First-principles data

compound; theory; remark; result
tetragonal MgSiAs2(110)/tetragonal AgInS2(110); DFT-HSE06; this method missed its lab check; "valence offset (film less substrate) 0.50 eV; conduction offset (film less substrate) 0.79 eV"
rhombohedral SrCN2(01-12)/orthorhombic Bi2Al4O9(010); r2SCAN+rVV10 with HSE06 band edges; -; "valence offset (film less substrate) 1.47 eV; conduction offset (film less substrate) 2.01 eV"
largely disordered NiTa on an a-HfO2 substrate, with 4.5 O/nm² at the interface; DFT-r2SCAN; a learned potential made the glass; work function of the parted electrode 4.740 eV
I-42d ZnSnP2(100) on Cmce Bi2TeO6(010); r2SCAN+rVV10; -; "work of separation 1.63 J/m²; shortest distance across 1.55 Å; interface dipole -0.26 eV"
InSb–HgMgTe (Hg content 6.25%) heterointerface, coherently strained to (110)-oriented InSb; HSE06 + spin-orbit coupling; this method failed a lab check: barrier for electrons; electron barrier from the first layer into the second 1.219 eV
TiN(001) on ZrO2(210) (polar orthorhombic hafnia structure); r2SCAN+rVV10; -; spacing 1.97 Å
tetragonal GeO2(100) with a hexagonal Ti2AlN(10-10) overlayer; r2SCAN+rVV10; this method failed a lab check: work of separation; work of separation 2.69 J/m²
rhombohedral B6P(10-11) with a cubic K2Pt(110) overlayer; r2SCAN+rVV10; -; "shortest distance across 2.21 Å; interface dipole -3.73 eV"